First-principles data

When a C atom (bonded to 3 H and O; one of 4 alike) of intact adsorbed Ti(OMe)4 on amorphous SiO2 with 4.1 OH per nm² (coverage 0.69 per nm²) is calculated with r2SCAN on r2SCAN+rVV10 geometries (remark: one small patch, and a learned potential made the glass; the surface is metastable, as it has a lower form), the initial-state Bader charge of C (no core hole) is 0.39 e, the Bader atomic charge q(C) in the core-hole final state, hole charge counted is -0.60 e, the adsorbate Bader electron gain in the core-hole state (overstates charge transfer) is 0.10 and the difference between the highest and lowest initial-state C 1s shifts of like atoms is 0.13 eV.